r2SCAN+rVV10 gives the reaction C2F3O2* + H2 → CF3COOH + H* at a full inhibitor layer of CF3COOH (bound by CF3COOH + OH* → C2O2F3* + H2O; 0.7 per nm²) on methylated amorphous SiO2 (a model of SiOCH), with 2.8 Si-CH3 and 1.4 OH per nm² (1.45 nm² cell) (remark: one patch of a glass that a learned potential made; the slab may have a lower form) a dTS(H–O) of the bond formed in the reaction of 1.35 angstrom, a dTS(H–Si) of the bond formed in the reaction of 1.70 angstrom, a H-H distance at the transition state, for a bond that the reaction breaks of 0.91 angstrom, an O–Si separation at the saddle point for the bond that breaks of 1.86 angstrom, a lower bound on the magnitude of the imaginary vibrational frequency at the transition state of 695 1/cm and a zero-point energy correction to the transition-state energy relative to the separated reactants of 0.15 eV.